First-principles data

compound  space group  theory  result
GeSiSe2  P2_1/m, No. 11  r²SCAN+rVV10  calculated minimum vertical gap between the valence and conduction bands 0.16 eV
delafossite copper indium oxide  R-3m, No. 166  HSE06  calculated minimum vertical gap between the valence and conduction bands 2.65 eV; calculated density 6.37 g cm⁻³; energy relative to competing phases -9 meV per atom